Simulation summary

Compound  Symmetry  Case  Method  Remark  Electron band mass [m_e]
Na2Zr3Cl8  R3m  -  GGA-PBEsol  -  2.75
ordered InSe0.5S0.5  -  free-standing 2D crystal  GGA-PBEsol  -  0.21
Cs3BrI2  P4/mmm  +1.5% equibiaxial strain in (001)  DFT-LDA  -  0.28
Rb2SrCaBr6 (rubidium strontium calcium bromide)  P21/c  -  GGA-PBE  -  0.36
Na4Br3Cl  Pm-3m  +2% biaxial strain in the (001) plane  DFT-LDA  -  0.31
sulfur  P3221  -  rev-vdW-DF2  -  0.58
ordered Sn0.25Si0.75O2  C2/m  -3% equibiaxial strain in (010)  r²SCAN  -  0.42
Cd3In2SiO8  Cm  -  GGA-PBE  -  0.17
Li5PS4Cl2  Amm2  under uniaxial strain of -0.75% in the [010] direction  GGA-PBE  -  1.24
cubic perovskite GeTiO3  -  -  GGA-PBEsol  doubtful  0.27
vacancy-ordered double perovskite cesium hexachlorostannate  -  -3% equibiaxial strain in (110)  PBE+D3(BJ)  -  0.65
W2MoS4Se2  P3m1  -  PBE+D3(BJ)  doubtful  0.56